* NbPt2Se3Te3 [Cm], at p = 4 GPa: HSE12s+SOC calculated energy gap 0.00 eV